Computed values

Task: estimate the DFT-PBE result for Cu2MgHfS4 (P-3m1).
Answer: mean density of states in a window of roughly ±0.2 eV centred on E_F 0.496 states/eV per atom

Q: What does DFT-PBE give for CuO (P4₂/mmc) (+1.2% biaxial strain in the (001) plane)?
A: The mean density of states in a window of roughly ±0.2 eV centred on E_F is 0.542 states/eV per atom and the avg. Fermi velocity v_F is 3.050 10⁵ m/s.

Q: What does DFT-PBEsol give for Ca₂TiMnO₆ (P4/mmm) (remark: not the ground state; doubtful)?
A: The mean density of states in a window of roughly ±0.2 eV centred on E_F is 0.069 states/eV per atom and the near-E_F spin polarization is 93.00 %.

Task: estimate the DFT-PBE result for ReNi₂Zn (Pmmm).
Answer: mean density of states in a window of roughly ±0.2 eV centred on E_F 0.809 states/eV per atom, avg. Fermi velocity v_F 2.607 10⁵ m/s, VRH shear modulus G 75.52 GPa, Young's modulus (Voigt–Reuss–Hill average) 201.0 GPa, Poisson's ratio (Hill) 0.331 and polycrystalline longitudinal sound velocity 4.960 km/s

Q: What does DFT-PBE give for an ultrathin sheet of SnCuO₂ (+0.8% uniaxial strain along a shortest lattice vector) (remark: doubtful)?
A: The mean density of states in a window of roughly ±0.2 eV centred on E_F is 0.235 states/eV per atom.

Q: What does PBE+D3(BJ) give for TaMoP₂Cl₂ (P6̄m2) (at 1 GPa)?
A: The mean density of states in a window of roughly ±0.2 eV centred on E_F is 0.653 states/eV per atom.

Q: What does DFT-PBEsol give for L12 Ni₃Mn?
A: The mean density of states in a window of roughly ±0.2 eV centred on E_F is 1.122 states/eV per atom, the near-E_F spin polarization is 10.21 % and the largest atomic spin magnetic moment is 3.059 μB.
When Ni3Mn (Pm-3m) is measured, the ordered moment is 3.2 μB (for Mn, ordered alloy).

Q: What does DFT-PBE give for ZrNbC₂ (P4/mmm)?
A: The mean density of states in a window of roughly ±0.2 eV centred on E_F is 0.318 states/eV per atom, the avg. Fermi velocity v_F is 6.609 10⁵ m/s, the VRH shear modulus G is 190.3 GPa, the Young's modulus (Voigt–Reuss–Hill average) is 458.9 GPa, the C11 is 494.8 GPa and the C12 is 166.7 GPa.
Experiment gives Zr0.5Nb0.5C (alloy, Fm-3m) a Young's modulus of 451 GPa (before irradiation).

Q: What does DFT-r2SCAN give for fluorite-type NiSi₂ (-0.75% biaxial strain in the (001) plane)?
A: The mean density of states in a window of roughly ±0.2 eV centred on E_F is 0.269 states/eV per atom, the avg. Fermi velocity v_F is 6.699 10⁵ m/s, the elastic strain energy is 0.808 meV per atom and the average in-plane stress (tensile positive) is -1.186 GPa.

Q: What does DFT-PBE give for WOS (Cmmm) (+2% uniaxial strain along [100], other dimensions held)?
A: The mean density of states in a window of roughly ±0.2 eV centred on E_F is 0.374 states/eV per atom, the elastic strain energy is 8.072 meV per atom and the stress along the uniaxial loading direction (positive for tension) is 8.671 GPa.

Task: estimate the DFT-PBEsol result for BeAu (Pm-3m).
Answer: mean density of states in a window of roughly ±0.2 eV centred on E_F 0.235 states/eV per atom and avg. Fermi velocity v_F 12.79 10⁵ m/s

Task: estimate the DFT-PBE result for VMo2TaC4 (R3m) (-3% biaxial strain in the (10-10) plane).
Answer: mean density of states in a window of roughly ±0.2 eV centred on E_F 0.491 states/eV per atom, elastic strain energy 37.07 meV per atom and average in-plane stress (tensile positive) -19.54 GPa

Task: estimate the DFT (LDA) result for ZnGeN₂ (P6̄m2).
Answer: mean density of states in a window of roughly ±0.2 eV centred on E_F 0.388 states/eV per atom and avg. Fermi velocity v_F 3.411 10⁵ m/s

Q: What does optB88-vdW give for WPI (P-6m2)?
A: The mean density of states in a window of roughly ±0.2 eV centred on E_F is 0.771 states/eV per atom.

Task: estimate the DFT-r2SCAN result for B2 CoFe.
Answer: mean density of states in a window of roughly ±0.2 eV centred on E_F 0.339 states/eV per atom, near-E_F spin polarization -17.13 %, VRH shear modulus G 116.8 GPa, Young's modulus (Voigt–Reuss–Hill average) 292.6 GPa, C11 307.1 GPa and C12 142.0 GPa

Task: estimate the r2SCAN+rVV10 result for SnWS₄ (P2/m).
Answer: mean density of states in a window of roughly ±0.2 eV centred on E_F 0.260 states/eV per atom

Task: estimate the AM05 result for Pd₅InAs (P4/mmm) (+2% biaxial strain in the (001) plane).
Answer: mean density of states in a window of roughly ±0.2 eV centred on E_F 0.215 states/eV per atom

Task: estimate the DFT-PBE result for Ti2CuAl (P4/mmm) (+1% biaxial strain in the (001) plane, other dimensions held).
Answer: mean density of states in a window of roughly ±0.2 eV centred on E_F 1.025 states/eV per atom

Q: What does revTPSS give for ZrWN₂ (P6̄m2)?
A: The mean density of states in a window of roughly ±0.2 eV centred on E_F is 0.208 states/eV per atom and the avg. Fermi velocity v_F is 2.852 10⁵ m/s.

Q: What does DFT (LDA) give for δ-NbN?
A: The mean density of states in a window of roughly ±0.2 eV centred on E_F is 0.455 states/eV per atom and the avg. Fermi velocity v_F is 8.689 10⁵ m/s.

Q: What does revTPSS give for SnH (P42/mmc)?
A: The mean density of states in a window of roughly ±0.2 eV centred on E_F is 0.268 states/eV per atom and the avg. Fermi velocity v_F is 9.710 10⁵ m/s.

Task: estimate the optB88-vdW result for LaPd₂Sb₂ (P4/nmm) (-0.5% biaxial strain in the (100) plane).
Answer: mean density of states in a window of roughly ±0.2 eV centred on E_F 0.375 states/eV per atom, elastic strain energy 0.169 meV per atom and average in-plane stress (tensile positive) -0.417 GPa

Task: estimate the DFT-PBE result for CuLaScO₄ (I4mm).
Answer: mean density of states in a window of roughly ±0.2 eV centred on E_F 0.171 states/eV per atom

Q: What does WC give for Li₂AgAl (F4̄3m)?
A: The mean density of states in a window of roughly ±0.2 eV centred on E_F is 0.321 states/eV per atom and the avg. Fermi velocity v_F is 9.953 10⁵ m/s.